compound; theory; remark; result
Pnnm PtO2(010) on R-3m Bi4Te3(10-14); r2SCAN+rVV10; -; "ideal work of separation (W_sep) 2.09 J/m2; minimum distance across the interface d_min 2.20 Å; dipole potential step across the interface 3.19 eV"
Fm-3m Ag(111) on R-3m RbTmO2(0001); r2SCAN+rVV10; this method failed a lab check: work of separation; ideal work of separation (W_sep) 0.409 J/m2
Fm-3m YN(100) grown on P63/mmc InGaO3(10-12); r2SCAN+rVV10; -; "ideal work of separation (W_sep) 1.71 J/m2; minimum distance across the interface d_min 2.19 Å; dipole potential step across the interface -2.63 eV"
Pm-3m CsCl(110) grown on F-43m GaAs(110); r2SCAN+rVV10; -; "ideal work of separation (W_sep) 0.267 J/m2; minimum distance across the interface d_min 3.78 Å; dipole potential step across the interface -0.355 eV"
R-3m AgScO2(0001) grown on I4122 CdAs2(110); r2SCAN+rVV10; -; "ideal work of separation (W_sep) 2.05 J/m2; minimum distance across the interface d_min 2.06 Å; dipole potential step across the interface -0.423 eV"
F-43m InSb(110) grown on Pnma SrHfO3(001); r2SCAN+rVV10; -; "ideal work of separation (W_sep) 0.778 J/m2; minimum distance across the interface d_min 2.16 Å; dipole potential step across the interface 0.702 eV"
Pm-3n V3Si(110) on F-43m NdPdBi(110); r2SCAN+rVV10; this method failed a lab check: work of separation; ideal work of separation (W_sep) 2.80 J/m2
P-3m1 PtTe2(0001) grown on Fm-3m Au(111), fit 2; r2SCAN+rVV10; -; "ideal work of separation (W_sep) 1.07 J/m2; minimum distance across the interface d_min 2.71 Å; ΔΦ (PtTe2 relative to Au) -0.772 eV"
R-3m CuAlO2(01-12) grown on F-43m AlAs(110); r2SCAN+rVV10; -; "ideal work of separation (W_sep) 0.683 J/m2; minimum distance across the interface d_min 1.80 Å; dipole potential step across the interface -0.724 eV"
Fd-3m LuRh2(110) on Pnma Cr3C2(001); r2SCAN+rVV10; -; "ideal work of separation (W_sep) 4.22 J/m2; minimum distance across the interface d_min 2.08 Å; ΔΦ (LuRh2 relative to Cr3C2) -0.472 eV"
Pnma ZrPtGe(001) grown on Pm-3n V3Sn(111); r2SCAN+rVV10; -; "ideal work of separation (W_sep) 4.07 J/m2; minimum distance across the interface d_min 2.50 Å; ΔΦ (ZrPtGe relative to V3Sn) 0.451 eV"
Co(0001)–MgTiO3(0001) interface; r2SCAN+rVV10; this method failed a lab check: a work of adhesion's change between two substrates; "separation work 0.850 J/m2; work of adhesion Wad (at most 2γ_metal) 0.850 J/m2; contact angle 132 deg"
Fm-3m Fe3Al(100) grown on Fd-3m Co3O4(100), fit 2; r2SCAN+rVV10; this method failed a lab check: work of separation; ideal work of separation (W_sep) 3.29 J/m2
I4/mmm Cs2HgO2(001) grown on P4mm BaTiO3(100); r2SCAN+rVV10; -; "ideal work of separation (W_sep) 0.656 J/m2; minimum distance across the interface d_min 1.82 Å; dipole potential step across the interface -2.56 eV"
P63/mmc YCuO2(10-10) grown on Pnma CaH2(001); r2SCAN+rVV10; -; "ideal work of separation (W_sep) 1.08 J/m2; minimum distance across the interface d_min 1.96 Å; dipole potential step across the interface 0.771 eV"
P6/mmm ZrB2(0001) grown on Fm-3m Al(111); r2SCAN+rVV10; -; "ideal work of separation (W_sep) 3.56 J/m2; minimum distance across the interface d_min 2.75 Å; ΔΦ (ZrB2 relative to Al) 0.576 eV"